First-principles data

A defect pair of substitutional Au and substitutional Se (Au$_{\mathrm{Si}}$–Se$_{\mathrm{Si}}$) in c-Si (charge q = +1, electron spin 1, symmetry ≈ C_3v) was studied in r²SCAN on HSE06 geometries (remark: the ground state is unsure), where its total spin-up minus spin-down population of the Au atoms equals 0.35 electrons, its total spin-up minus spin-down population of the Se atoms equals 0.02 electrons and its total spin-up minus spin-down population of the Si atoms equals 1.63 electrons.